Simulation summary

[r²SCAN+U+rVV10] VMnRbI6 in #5: convex hull distance ΔE_hull = 54 meV atom⁻¹, ρ = 4.28 g/cm3, E_form (SOC) = -0.864 eV atom⁻¹